Within RPBE//rev-vdW-DF2, alpha-Ta2C (P-3m1) (remark: not checked against measurements) is found to have a harmonic free energy of formation at 200 °C of -0.598 eV/atom, a harmonic free energy of formation at 300 °C of -0.593 eV/atom and a harmonic free energy of formation at 400 °C of -0.588 eV/atom.
Within HSE06 on r²SCAN geometries, a Ga atom (neighbours O at 1.84, 1.87 and 1.95 Å; nearest metal Zn at 2.94 Å; 1.9 Å from the defect) with the most spin in its sphere at an O vacancy (charge +1; the missing O was bonded to 3 Ga; nearest metals Ga at 1.8 Å, Ga at 1.9 Å, Ga at 2.1 Å, Zn at 2.7 Å and Ga at 3.6 Å) in amorphous oxide with a metal composition of In:Ga:Zn = 1:2:1 (remark: a learned potential made the glass; this form is never the stable one in HSE06) is found to have a net s spin on the atom (in its PAW sphere) of 0.143 electrons, a net p spin on the atom (in its PAW sphere) of 0.128 electrons and a net d spin on the atom (in its PAW sphere) of 0.009 electrons.
an isolated neutral Ar–Ta atom pair (lowest-energy state found, classical scattering from the repulsive branch, as a function of c.m. collision energy) was studied in scalar-relativistic Hartree-Fock (remark: not checked against measurements), where its momentum-transfer cross section (at 100 eV) equals 4.45 Å², its momentum-transfer cross section (at 300 eV) equals 2.66 Å², its momentum-transfer cross section (at 1000 eV) equals 1.39 Å² and its momentum-transfer cross section (at 3000 eV) equals 0.718 Å².
The Cl-P complex formed by replacing two Cu atoms with one Cl and one P in Cu (Fm-3m) (4.59 Å pair in a 108-site cell, parent sites 4.37 Å apart, 2 host atoms common to both first shells) was studied in DFT (r2SCAN) (remark: this method missed its lab check on indium's pairs in Cu and Ag), where its binding energy (positive if they attract) equals -0.072 eV.
Within r²SCAN+rVV10, wurtzite Ga0.75Sc0.25N containing 2.08 at.% gadolinium relative to total cations (zero stress, single Ga35Sc12GdN48 SQS, homogeneous polarization switching via the nonpolar h-BN-like phase) (remark: this method missed its lab check; real films switch at far lower fields) is found to have an intrinsic coercive field from the path's steepest slope (forward) of 25.2 MV/cm and an intrinsic coercive field from the path's steepest slope (backward) of 25.0 MV/cm.
Within PBE0-D3(BJ)//ωB97X-D3(BJ), the gas-phase dissociation SiHMe → SiMe + H (remark: not checked against measurements) is found to have a bond dissociation energy at 0 K of 3.06 eV.
Within HSE06 on r²SCAN geometries, a hydroxyl's O at interstitial H (charge -1; with two electrons trapped on metals) in amorphous oxide with a metal composition of In:Ga:Zn = 2:1:2 (remark: such values missed their lab check; a learned potential made the glass; most sites may ionize in a larger cell; some sites aren't minima in HSE06; most sites include a lasting rearrangement of the glass; most sites are probably less stable than at charge +1) is found to have a size of the quadrupole coupling C_Q of ¹⁷O (mean over 16 sites) of 5.30 MHz, a size of the quadrupole coupling C_Q of ¹⁷O (lowest of 16 sites) of 3.77 MHz, a size of the quadrupole coupling C_Q of ¹⁷O (highest of 16 sites) of 6.87 MHz, a scatter (1σ) of the size of the quadrupole coupling C_Q of ¹⁷O (over 16 sites) of 1.03 MHz, a size of the quadrupole coupling C_Q of ¹⁷O (mean over the 3 sites where it's bonded to 2 In and 1 Zn) of 5.28 MHz and a size of the quadrupole coupling C_Q of ¹⁷O (mean over the 3 sites where it's bonded to 1 In and 1 Zn) of 5.60 MHz.
MoCoB (Pnma) (r2SCAN structure, axes b < a < c) was studied in r²SCAN + Boltzmann transport with a constant mean free path (remark: this method missed its lab check; the bands' parts of the mean Hall coefficient nearly cancel, so unequal scattering could change even its sign), where its ordinary weak-field Hall coefficient at 295 K (negative if electron-like) (field along a) equals 7.64 ×10⁻¹⁰ m³/C, its ordinary weak-field Hall coefficient at 295 K (negative if electron-like) (field along b) equals 8.52 ×10⁻¹⁰ m³/C, its ordinary weak-field Hall coefficient at 295 K (negative if electron-like) (field along c) equals -1.28 ×10⁻¹⁰ m³/C and its ordinary weak-field Hall coefficient at 295 K (negative if electron-like) (averaged over directions) equals 4.96 ×10⁻¹⁰ m³/C.
Within r²SCAN+rVV10, a shorted PbZr0.5Ti0.5O3-based FeCAP (P4mm phase, (001) orientation) with Ag(001) electrodes (17 cation planes thick, ending in PbO, ordered alloy, fcc Ag strained to fit the film, single domain) (remark: this method missed its lab check; an interface reacted; includes any change in the interface's bonding) is found to have a change in the electron barrier on polarization switching (pointing away from the electrode minus toward it) of 0.31 eV, a change in the electron barrier on polarization switching (pointing away from the electrode minus toward it, scaled to a thick film) of 0.32 eV and an effective screening length of 0.017 Å.
An N atom (bonded to 2 C and Si, and to Hf of the surface) of intact adsorbed SiMe3(NMe2) on HfO2(-111) (monoclinic, fluorinated, F coverage 18.3 nm⁻²) (adsorbate coverage of 0.76 per nm²) was studied in r²SCAN ΔSCF on r²SCAN+rVV10 geometries (remark: not checked against measurements; the surface is metastable, as it has a lower form; a bond of the surface opens), where its core-level N 1s binding-energy shift (relative to N bonded to 2 C and Si in gaseous SiMe3(NMe2)) equals 2.89 eV, its initial-state part of the N 1s shift (relative to N bonded to 2 C and Si in gaseous SiMe3(NMe2)) equals 4.15 eV and its final-state (screening) part of the N 1s shift (relative to N bonded to 2 C and Si in gaseous SiMe3(NMe2)) equals -1.26 eV.
a single cobalt adatom on the clean tantalum-terminated (0001) surface of θ-TaN was studied in rev-vdW-DF2 (remark: functionals disagree on its spin), where its distance to the nearest Ta atom (at its lowest site) equals 2.43 Å, its height above the clean surface's outermost atom (at its lowest site) equals 1.76 Å, its Bader charge (at its lowest site) equals -0.60 e and its magnitude of its Hirshfeld spin moment (at its lowest site) equals 0.00 μB.
Within optB88-vdW//r²SCAN+rVV10, the reaction MoO2Cl2 → MoO2Cl* + Cl* at a full inhibitor layer of butanal (bound by butanal → C4H7O* + ½ H2; 4.0 per nm²), less one molecule per cell, on W (110), bare (surface cell area 1.48 nm²) (remark: not checked against measurements; an unconfirmed saddle) is found to have a transition-state energy (relative to the separated reactants) of -3.60 eV and an activation barrier (from the adsorbed state) of 0.14 eV.
An O atom (neighbours Ga at 1.84 Å (which has 4 O), Ga at 1.85 Å (4 O), Ga at 1.96 Å (5 O); H at 2.12 Å; 2.12 Å from the defect) at interstitial H (charge 0; as unbonded H; nearest metals Ga at 2.2 Å, Ga at 2.9 Å, Ga at 3.0 Å, Ga at 3.1 Å and Ga at 3.1 Å) in indium gallium oxide (amorphous, 1 In per 5 Ga) was studied in HSE06 on r²SCAN geometries (remark: a learned potential made the glass; this form is never the stable one in HSE06), where its isotropic ¹⁷O hyperfine coupling equals -48.2 MHz, its principal ¹⁷O hyperfine value (smallest in size) equals -34.7 MHz, its principal ¹⁷O hyperfine value (middle in size) equals -34.7 MHz and its principal ¹⁷O hyperfine value (largest in size) equals -75.2 MHz.
A Cl atom (bonded to 3 Mo of the surface) of reacted MoO2Cl2 (split into ClMo (on Mo), 2 × O (on Mo) and Cl (on Mo)) on bare (110)-oriented molybdenum surface (adsorbate coverage of 0.89 per nm²) was studied in r²SCAN on r²SCAN+rVV10 geometries (remark: other products may be lower), where its Bader charge of Cl (ground state) equals -0.61 e, its Bader charge of Cl (with the core hole, counting its charge) equals -0.10 e and its adsorbate's gain of Bader electrons with the core hole (which overstates the charge transfer) equals 0.55.
An In atom (bonded to 5 O; 3.78 Å from the defect) at an O vacancy (charge 0; the missing O was bonded to 3 In; nearest metals In at 1.9 Å, In at 2.0 Å, In at 2.3 Å, In at 3.5 Å and In at 3.8 Å) in amorphous oxide with a metal composition of In:Ga:Zn = 10:1:1 was studied in DFT (r2SCAN) (remark: not checked against measurements; a learned potential made the glass; it may ionize in a larger cell; with the core hole its sign may differ), where its initial-state In 1s binding-energy shift (relative to its element's mean in the defect-free film) equals -0.08 eV and its initial-state In 1s binding-energy shift (relative to the same atom without the defect) equals 0.04 eV.
An O atom (bonded to 2 In and 1 Ga; 3.97 Å from the defect) at interstitial H (charge -1; as H on metal; nearest metals In at 1.9 Å, In at 2.3 Å, In at 2.7 Å, In at 3.2 Å and Ga at 3.4 Å) in indium gallium oxide (amorphous, 1 In per 1 Ga) was studied in DFT (r2SCAN) (remark: not checked against measurements; a learned potential made the glass; usually not the lowest form at this charge; without the cell's charged background, about 0.2 eV higher per unit of positive charge; with the core hole its sign may differ), where its initial-state O 1s binding-energy shift (relative to its element's mean in the defect-free film) equals -0.38 eV and its initial-state O 1s binding-energy shift (relative to the same atom without the defect) equals -0.30 eV.
Within rev-vdW-DF2 on r²SCAN+rVV10 geometries, the reaction B-O + H2O → B-OH + H-O of one molecule with one B-O bond in Si30B8O72 glass (a borosilicate with cation ratio B:Si = 4:15) (local environment of one typical 1.37 Å bond: 3 O around the attacked B, 1 B and 1 Si around the departing O, with a 130° bond angle at the latter) (remark: not checked against measurements; the glass is a bond-switching model; other bonds change too) is found to have an energy of the molecule beside the bond before it reacts (relative to the free gas and the empty glass) of -0.47 eV.
Within LAK on r²SCAN geometries, an In atom (bonded to 5 O and 1 H; to 5 O without the defect; 2.11 Å from the defect) at an O vacancy holding two H (charge +2; as one H on metal and a hydroxyl; the missing O was bonded to 3 In and 1 Ga; nearest metals Ga at 1.9 Å, In at 2.3 Å, In at 2.4 Å, In at 2.6 Å and In at 3.5 Å) in amorphous InGaZnO4 of low density (5.53 g/cm³) (remark: such values missed their lab check, which had only other elements; a learned potential made the glass; includes a lasting rearrangement of the glass) is found to have a quadrupole coupling C_Q of ¹¹⁵In of 246 MHz.
Within PBE0-D3(BJ)//ωB97X-D3(BJ), I-atom loss on electron ionization of gaseous SiBr2I (products: SiBr2⁺ + I + 2 e⁻) (remark: not checked against measurements) is found to have a thermochemical threshold energy at 0 K of 10.77 eV.
An O atom (bonded to 2 In and 1 Zn; 3.09 Å from the defect) at an O vacancy (charge +2; the missing O was bonded to 2 In and 1 Zn; nearest metals Zn at 2.1 Å, In at 2.2 Å, In at 2.3 Å, In at 3.3 Å and Zn at 3.5 Å) in amorphous oxide with a metal composition of In:Ga:Zn = 2:1:3 was studied in LAK on r²SCAN geometries (remark: such values missed their lab check; a learned potential made the glass), where its quadrupole coupling C_Q of ¹⁷O equals 5.02 MHz.
Within r²SCAN+rVV10, a slab model of the orthorhombic Pca21 Hf0.5Zr0.5O2 (101) surface (free-standing, 6 cation layers) (polar along c, Hf and Zr ordered in alternate layers, positive face carrying 1 extra OH⁻ and negative face 1 extra H⁺ per 37 Å²) (remark: not checked against measurements; sensitive to the arrangement of H; the k-mesh can miss a band edge) is found to have an ionisation energy (polarization's positive face) of 6.24 eV, an ionisation energy (polarization's negative face) of 6.20 eV, an electron affinity (polarization's positive face) of 1.89 eV, an electron affinity (polarization's negative face) of 1.86 eV and a calculated band gap (counting any surface states) of 4.34 eV.
Within DFT (r2SCAN), an In atom (neighbours O at 2.01, 2.11, 2.13 and 2.22 Å; nearest metal In at 3.15 Å; 2.02 Å from the defect) at an O vacancy (charge +1; the missing O was bonded to 2 In and 1 Zn; nearest metals Zn at 2.0 Å, In at 2.0 Å, In at 2.0 Å, In at 3.6 Å and Zn at 3.6 Å) in indium zinc oxide (amorphous, 2 In per 1 Zn) (remark: not checked against measurements; a learned potential made the glass; the structure isn't a minimum in HSE06; it may ionize in a larger cell; this method's Ga and In couplings were 30 to 70% too small in two measured radicals; the isotropic part lacks core polarization; this form is never the stable one in HSE06) is found to have an isotropic ¹¹⁵In hyperfine coupling of 156 MHz, a principal ¹¹⁵In hyperfine value (smallest in size) of 142 MHz, a principal ¹¹⁵In hyperfine value (middle in size) of 144 MHz and a principal ¹¹⁵In hyperfine value (largest in size) of 182 MHz.
The etch step (*O)2Si(CH3)2 + HF(g) → (*O)2SiF(CH3) + CH4(g) (HF replacing CH3) on a-SiO2 (4.1 Si-CH3/nm²) (Si site with initial bond lengths Si-O 1.64, 1.65 Å and Si-C 1.84, 1.85 Å, breaking the 1.84 Å bond, 1.45 nm² cell) was studied in HSE06-D3(BJ)//r²SCAN+rVV10 (remark: one patch of a glass that a learned potential made; one site of one small amorphous model), where its calculated gap of the thin slab with its surface states (before the step) equals 6.96 eV, its highest occupied level of the slab (before the step, relative to vacuum) equals -7.94 eV, its lowest unoccupied level of the slab (before the step, relative to vacuum) equals -0.98 eV and its calculated gap of the thin slab with its surface states (at the transition state) equals 7.33 eV.
P on Si's site next to a vacancy of Si in 4H-SiC (P63mc) (4H polytype, charge -2, spin 1/2, on the hexagonal site of Si and the quasi-cubic site of Si, about C1 symmetry, nucleus: C with 4 Si at 1.87 to 1.91 Å, 2.93 Å from the atom with the most spin) was studied in r²SCAN on HSE06 geometries (remark: in a test radical the isotropic part was over 25% off the all-electron value), where its isotropic ¹³C hyperfine coupling a equals 18.0 MHz and its axial ¹³C hyperfine coupling b (A∥ = a + 2b) equals 3.40 MHz.